Computed values

At the PET-OMAD-S (machine-learned potential) level, an arsenic substitutional on tellurium (site 1 of 4) in WSTe (#156) (1-in-12 replacement) (remark: doubtful: it includes the strain energy of another functional's geometry) shows a substitutional energy of -0.15 eV.
At the PBEsol level, a chlorine substitutional on selenium (7-fold site) in Na6ZnSe4 (#186) (1-in-16 replacement) shows a substitutional energy of 0.26 eV.
At the PBE level, a silicon substitutional on gallium in CuPt-ordered Ga0.5Al0.5As (1-in-7 replacement) (remark: doubtful: it includes the strain energy of another functional's geometry) shows a substitutional energy of 1.44 eV.
According to PBE+D3(BJ), Sc substituting for Mo (site 3 of 3) in WMo3S7Te (P3m1) (1 in 9) has a substitutional energy of -0.11 eV.
At the PBEsol level, a chromium substitutional on cobalt in Cu2CoSnS4 (#121) (1-in-4 replacement) shows a substitutional energy of 0.09 eV.
According to LDA, an arsenic substitutional on antimony in trigonal SbI3 (1-in-8 replacement) (remark: doubtful: it includes the strain energy of another functional's geometry) has a substitutional energy of 0.54 eV.
At the PBE+rVV10L level, an antimony substitutional on silicon (next to 1 Mo, 5 Pt and 2 Si) in MoPt2Si3 (#26) (1-in-12 replacement) (remark: doubtful: it includes the strain energy of another functional's geometry) shows a substitutional energy of 1.53 eV.
According to MACE-MPA-0 (machine-learned potential), an arsenic substitutional on oxygen (site 1 of 5) in In2PO5 (#2) (1-in-20 replacement) has a substitutional energy of 5.80 eV.
According to PET-OMat-S (machine-learned potential), a silicon substitutional on phosphorus (site 3 of 3) in Ga3BP3Sb (#25) (1-in-12 replacement) has a substitutional energy of 0.52 eV.
At the rVV10 level, an antimony substitutional on selenium (site 3 of 6) in WMoTeSe3 (#1) (1-in-12 replacement) shows a substitutional energy of 1.81 eV.
According to MACE-MPA-0 (machine-learned potential), a chlorine substitutional on oxygen (site 2 of 2) in LiO (#189) (1-in-18 replacement) has a substitutional energy of 0.23 eV.
At the PET-OMat-S (machine-learned potential) level, a tin substitutional on indium in YScInN3 (#44) (1-in-9 replacement) shows a substitutional energy of 0.27 eV.